First-principles data

compound	symmetry	system	method	remark	formation energy [eV]
ordered ZrS0.4Se1.6	C2/m	neutral S monovacancy (V_{S}), 30-atom cell, from the pure elements	r²SCAN+D3(BJ)	-	4.02
Al3PtY3Ge2	P-62m	neutral Ge monovacancy (V_{Ge}), 27-atom cell, from the pure elements	r²SCAN+SOC	doubtful: it includes the strain energy of another functional's geometry	2.27
RhMo5Nb6	C2/m	neutral Nb monovacancy (V_{Nb}) (next to 6 Mo and 2 Rh), 24-atom cell, from the pure elements	DFT-HSE06	doubtful: it includes the strain energy of another functional's geometry	5.02
Ga3P2As	P3m1	neutral Ga interstitial, 48-atom cell, from the pure elements	DFT-r2SCAN	doubtful	3.26
Mg4CsAs3	P4/mmm	neutral interstitial Cs (Cs_{i}), 32-atom cell, from the pure elements	SevenNet-l3i5 (machine-learned potential)	-	1.06
Ca2Pd3Bi	R-3m	neutral Pd-on-Bi antisite, 24-atom cell, from the pure elements	DFT-r2SCAN	doubtful	-0.39
V12Pt3As	Pmmm	neutral Pt-on-V antisite (site 2 of 5), 32-atom cell, from the pure elements	DFT-r2SCAN	-	-0.11
Al3Rh2Hf3	P-62m	neutral antisite Hf on the Rh sublattice (Hf_{Rh}), 24-atom cell, from the pure elements	DFT-r2SCAN	-	4.09